Computed values

spinel zinc gallate, Sc substituting for Ga (Sc_Ga), 1 in 8 by GGA-PBEsol → energy of substitution -3.59 eV
Pt2AgS4 [I41/amd], Cl substituting for S (Cl_S), 1 in 16 by PET-OMAD-S (machine-learned potential) → energy of substitution 0.70 eV
Sb4Te3 [R-3m], Be substituting for Sb (6-fold site), 1 in 16 by r2SCAN meta-GGA → energy of substitution -0.06 eV
Ca2BeN2 [I4/mmm], C substituting for N (C_N), 1 in 10 by HSE06 hybrid DFT (remark: doubtful: it includes the strain energy of another functional's geometry) → energy of substitution 4.18 eV
InAl2P3 [P3m1], Zn substituting for Al (Zn_Al) (site 4 of 4), 1 in 16 by SCAN+rVV10 (remark: doubtful: it includes the strain energy of another functional's geometry) → energy of substitution 1.54 eV
SiP2O7 [P21/c], In substituting for Si, 1 in 4 by r2SCAN meta-GGA → energy of substitution 5.49 eV
Zn2VO4 [Imma], In substituting for Zn (In_Zn) (6-fold site), 1 in 8 by r2SCAN meta-GGA → energy of substitution 0.29 eV
Cu4Ga3AlO8 [P2/m], Ag substituting for Cu (Ag_Cu) (site 1 of 2), 1 in 8 by HSE06 hybrid DFT (remark: doubtful: it includes the strain energy of another functional's geometry) → energy of substitution 0.78 eV
KAgF6 [R-3m], Cd substituting for Ag (Cd_Ag), 1 in 4 by DFT-LDA (remark: doubtful: it includes the strain energy of another functional's geometry) → energy of substitution -0.01 eV
CaV2O5 [P21/m], Ag substituting for vanadium (Ag_V), 1 in 8 by GGA-PBEsol → energy of substitution 4.73 eV
Y6CuSe3S2 [C2/m], N substituting for S (N_S), 1 in 8 by SG4 (remark: doubtful: it includes the strain energy of another functional's geometry) → energy of substitution 1.37 eV
Hf5Co2Pt [Fmmm], Au substituting for Pt (Au_Pt), 1 in 4 by r2SCAN meta-GGA → energy of substitution 1.38 eV
cadmium silicon phosphide [I-42d], Au substituting for Cd (Au_Cd), 1 in 10 by HSE06 hybrid DFT → energy of substitution 1.25 eV
Pb2GeBr6 [P-31m], Sn substituting for Pb (Sn_Pb), 1 in 6 by MS-B86bl (remark: doubtful: it includes the strain energy of another functional's geometry) → energy of substitution 0.52 eV
GeSi4 [I41/amd], Al substituting for Ge (Al_Ge), 1 in 10 by OFR2 (remark: doubtful: it includes the strain energy of another functional's geometry) → energy of substitution 0.89 eV
RbSe [P31m], Cs substituting for Rb (Cs_Rb) (site 1 of 2), 1 in 18 by WC (remark: doubtful: it includes the strain energy of another functional's geometry) → energy of substitution -0.04 eV